DFT results

non-crystalline InGaZnO4 formed by cooling at 270 kelvin per picosecond, Zn atom (neighbours O at 1.96, 2.03, 2.05 and 2.07 Å; H at 1.74 Å; nearest metal Zn at 2.74 Å; 1.74 Å from the defect) at interstitial H (charge 0; as H on metal; nearest metals Zn at 1.7 Å, In at 2.1 Å, Ga at 2.7 Å, Zn at 2.8 Å and Ga at 3.0 Å)
functional: HSE06 on r2SCAN geometries
remark: a learned potential made the glass; the structure isn't a minimum in HSE06; this form is never the stable one in HSE06
s-orbital spin population in the atom's PAW sphere: -0.005 electrons
spin-up minus spin-down p occupancy of the atom's PAW sphere: 0.004 electrons
d component of the site-projected spin magnetisation (PAW sphere): 0.055 electrons

glassy Ga2O3, Ga atom (neighbours O at 1.85, 1.88, 1.90 and 1.97 Å; nearest metal Ga at 2.71 Å; 1.87 Å from the defect) at an O vacancy (charge +1; the missing O was bonded to 3 Ga; nearest metals Ga at 1.8 Å, Ga at 1.9 Å, Ga at 2.6 Å, Ga at 3.1 Å and Ga at 3.5 Å)
functional: DFT (r2SCAN)
remark: a learned potential made the glass; this form is never the stable one in HSE06
s-orbital spin population in the atom's PAW sphere: 0.018 electrons
spin-up minus spin-down p occupancy of the atom's PAW sphere: 0.024 electrons
d component of the site-projected spin magnetisation (PAW sphere): 0.009 electrons

amorphous phase of In-Ga-Zn-O with 1:3:2 cation stoichiometry, Zn atom (neighbours O at 1.90, 1.94, 2.02 and 2.15 Å; nearest metal Zn at 2.78 Å; 1.58 Å from the defect) at an O vacancy (charge +1; the missing O was bonded to 2 Ga and 2 Zn; nearest metals Zn at 1.6 Å, Ga at 1.8 Å, Ga at 2.3 Å, Zn at 2.4 Å and Ga at 3.4 Å)
functional: HSE06 on r2SCAN geometries
remark: a learned potential made the glass; this form is never the stable one in HSE06
s-orbital spin population in the atom's PAW sphere: 0.013 electrons
spin-up minus spin-down p occupancy of the atom's PAW sphere: 0.018 electrons
d component of the site-projected spin magnetisation (PAW sphere): 0.013 electrons

amorphous phase of In-Ga-Zn-O with 4:1:1 cation stoichiometry, Ga atom (neighbours O at 1.82, 1.83 and 1.88 Å; nearest metal Ga at 2.98 Å; 2.65 Å from the defect) with the most spin in its sphere at an O vacancy holding one H (charge 0; as H on metal; the missing O was bonded to 3 In and 1 Ga; nearest metals In at 2.1 Å, In at 2.4 Å, Ga at 2.6 Å, In at 3.0 Å and In at 3.0 Å)
functional: DFT (r2SCAN)
remark: a learned potential made the glass; this form is never the stable one in HSE06
s-orbital spin population in the atom's PAW sphere: 0.095 electrons
spin-up minus spin-down p occupancy of the atom's PAW sphere: 0.116 electrons
d component of the site-projected spin magnetisation (PAW sphere): 0.007 electrons

non-crystalline In-Zn oxide of metal composition In:Zn = 2:1, O atom (neighbours Zn at 2.02 Å (which has 4 O), In at 2.09 Å (6 O), Zn at 2.09 Å (5 O), In at 2.16 Å (5 O); 2.66 Å from the defect) at interstitial H (charge 0; as H on metal; nearest metals Zn at 1.7 Å, In at 2.1 Å, Zn at 3.0 Å, Zn at 3.3 Å and In at 3.4 Å)
functional: DFT (r2SCAN)
remark: a learned potential made the glass; the structure isn't a minimum in HSE06; this form is never the stable one in HSE06
s-orbital spin population in the atom's PAW sphere: 0.002 electrons
spin-up minus spin-down p occupancy of the atom's PAW sphere: 0.071 electrons

amorphous phase of In-Ga-Zn-O with 1:2:1 cation stoichiometry, In atom (neighbours O at 2.08, 2.11, 2.13, 2.15 and 2.19 Å; nearest metal Ga at 3.14 Å; 5.27 Å from the defect) at an O vacancy (charge +1; the missing O was bonded to 2 Ga and 1 Zn; nearest metals Zn at 1.8 Å, Ga at 1.9 Å, Ga at 2.3 Å, Ga at 2.9 Å and Ga at 3.6 Å)
functional: DFT (r2SCAN)
remark: a learned potential made the glass; this form is never the stable one in HSE06
s-orbital spin population in the atom's PAW sphere: 0.005 electrons
spin-up minus spin-down p occupancy of the atom's PAW sphere: 0.005 electrons
d component of the site-projected spin magnetisation (PAW sphere): 0.002 electrons

non-crystalline Ga-Zn oxide of metal composition Ga:Zn = 1:1, Zn atom (neighbours O at 1.92, 1.96, 1.98 and 2.01 Å; nearest metal Zn at 2.92 Å; 4.99 Å from the defect) at an O vacancy (charge +1; the missing O was bonded to 2 Ga and 1 Zn; nearest metals Ga at 1.9 Å, Ga at 1.9 Å, Ga at 3.5 Å, Ga at 3.6 Å and Zn at 3.6 Å)
functional: DFT (r2SCAN)
remark: a learned potential made the glass; the structure isn't a minimum in HSE06; this form is never the stable one in HSE06
s-orbital spin population in the atom's PAW sphere: 0.002 electrons
spin-up minus spin-down p occupancy of the atom's PAW sphere: 0.004 electrons
d component of the site-projected spin magnetisation (PAW sphere): 0.005 electrons

non-crystalline Ga-Zn oxide of metal composition Ga:Zn = 2:1, O atom (neighbours Ga at 1.91 Å (which has 3 O), Ga at 1.98 Å (4 O), Zn at 2.09 Å (4 O), Zn at 2.28 Å (4 O); 3.56 Å from the defect) at an O vacancy holding one H (charge 0; as H on metal; the missing O was bonded to 2 Ga and 1 Zn; nearest metals Ga at 1.7 Å, Ga at 2.1 Å, Zn at 2.2 Å, Ga at 3.1 Å and Ga at 3.3 Å)
functional: DFT (r2SCAN)
remark: a learned potential made the glass; it may ionize in a larger cell; this form is never the stable one in HSE06
s-orbital spin population in the atom's PAW sphere: 0.013 electrons
spin-up minus spin-down p occupancy of the atom's PAW sphere: 0.068 electrons

amorphous phase of In-Ga-Zn-O with 1:3:6 cation stoichiometry, O atom (neighbours Ga at 1.87 Å (which has 3 O), Zn at 1.99 Å (4 O), Zn at 2.07 Å (4 O), In at 2.50 Å (6 O); 1.61 Å from the defect) at an O vacancy (charge +1; the missing O was bonded to 2 Ga and 1 Zn; nearest metals Ga at 1.1 Å, Ga at 2.1 Å, Zn at 2.4 Å, Zn at 3.1 Å and Zn at 3.6 Å)
functional: DFT (r2SCAN)
remark: a learned potential made the glass; this form is never the stable one in HSE06
s-orbital spin population in the atom's PAW sphere: 0.004 electrons
spin-up minus spin-down p occupancy of the atom's PAW sphere: 0.082 electrons